compound  space group  functional  bulk modulus B [GPa]
NbRu3P2  Pmc2_1, no. 26  DFT-r2SCAN  261